Mo3Al (space group #225), keeping the Cu3Al lattice by DFT (PBE) => density of states within about 0.2 eV of the Fermi level 0.631 states/eV per atom, mean Fermi velocity 5.444 10⁵ m/s
Mg5In (space group #189), ε_[0001] = +1.5%, uniaxial by DFT (PBEsol) => density of states within about 0.2 eV of the Fermi level 0.471 states/eV per atom
RhNiAl2 (space group P4/mmm) by r2SCAN meta-GGA => density of states within about 0.2 eV of the Fermi level 0.405 states/eV per atom, mean Fermi velocity 4.916 10⁵ m/s
TiZr2NbN4 (space group Cmmm), on the lattice of HfZr2NbN4 by DFT (PBE) => density of states within about 0.2 eV of the Fermi level 0.460 states/eV per atom
MnFeCo3Pt3 (space group #99) by DFT (PBE) => density of states within about 0.2 eV of the Fermi level 1.074 states/eV per atom, spin polarisation near the Fermi level -6.26 %, largest spin moment on one atom 2.881 μB
AlB2-type TiB2, -3% (11-20) biaxial strain, out-of-plane dimension fixed by RPBE => density of states within about 0.2 eV of the Fermi level 0.118 states/eV per atom, energy relative to the unstrained cell 33.29 meV/atom, mean in-plane stress, positive in tension -21.79 GPa
WMo3 (space group #10), ε_[001] = +1.2%, uniaxial by r2SCAN meta-GGA => density of states within about 0.2 eV of the Fermi level 0.510 states/eV per atom, mean Fermi velocity 7.618 10⁵ m/s, uniaxial stress, positive in tension 4.167 GPa
VWN2Se2 (space group #123), biaxially strained by +3% in the (001) plane by DFT (PBE) (remark: doubtful: the average over energy may be far from the value at the Fermi level itself, and can even change the other way) => density of states within about 0.2 eV of the Fermi level 0.575 states/eV per atom, spin polarisation near the Fermi level 13.13 %
Ag5AuSn2 (space group #38), keeping the Cu5AuSn2 lattice by DFT (PBEsol) => density of states within about 0.2 eV of the Fermi level 0.219 states/eV per atom
TiNbGe2 (space group #65) by DFT (PBE) => density of states within about 0.2 eV of the Fermi level 0.564 states/eV per atom, mean Fermi velocity 4.040 10⁵ m/s
Ir2PdNiSi4 (space group #6) by SCAN => density of states within about 0.2 eV of the Fermi level 0.248 states/eV per atom
HfTiB2 (space group #26), ε = +2% along [100], all other strain components zero by DFT (PBEsol) => density of states within about 0.2 eV of the Fermi level 0.504 states/eV per atom, energy relative to the unstrained cell 6.971 meV/atom, uniaxial stress, positive in tension 9.531 GPa
body-centered cubic K by DFT (PBE) => density of states within about 0.2 eV of the Fermi level 0.749 states/eV per atom, mean Fermi velocity 8.261 10⁵ m/s
MoSi4C5 (space group P3m1), +3% uniaxial strain along [0001] by r2SCAN meta-GGA => density of states within about 0.2 eV of the Fermi level 0.181 states/eV per atom
CoN2 (space group P-3m1), on the lattice of CoO2 by DFT-LDA => density of states within about 0.2 eV of the Fermi level 1.105 states/eV per atom, mean Fermi velocity 2.818 10⁵ m/s
FeCoPdRu (space group #47) by DFT (PBE) => density of states within about 0.2 eV of the Fermi level 1.247 states/eV per atom, mean Fermi velocity 2.973 10⁵ m/s, spin polarisation near the Fermi level 11.86 %, largest spin moment on one atom 2.507 μB
CrNbS4 (space group #187), biaxially strained by -1.2% in the (0001) plane by DFT (PBE) (remark: doubtful) => density of states within about 0.2 eV of the Fermi level 0.444 states/eV per atom
HfMoSi2C4 (space group #156), -3% (0001) biaxial strain, out-of-plane dimension fixed by r2SCAN meta-GGA (remark: doubtful) => density of states within about 0.2 eV of the Fermi level 0.237 states/eV per atom
YCu (space group #221), keeping the YZn lattice by LDA (VWN) => density of states within about 0.2 eV of the Fermi level 0.616 states/eV per atom, mean Fermi velocity 5.566 10⁵ m/s
WMoGeSi3 (space group #38) by BLYP => density of states within about 0.2 eV of the Fermi level 0.134 states/eV per atom
CsCl-type TiAl by DFT (PBE) => density of states within about 0.2 eV of the Fermi level 1.192 states/eV per atom, mean Fermi velocity 2.599 10⁵ m/s, energy relative to the P-6m2 structure -10.39 meV/atom
RuIr (space group #166) by r2SCAN meta-GGA => density of states within about 0.2 eV of the Fermi level 0.855 states/eV per atom, mean Fermi velocity 7.288 10⁵ m/s
B1 ZrN by DFT (PBE) => density of states within about 0.2 eV of the Fermi level 0.323 states/eV per atom, mean Fermi velocity 10.42 10⁵ m/s
Cu3Sn (space group P63/mmc) by r²SCAN+D3(BJ)-ATM (remark: doubtful) => density of states within about 0.2 eV of the Fermi level 0.280 states/eV per atom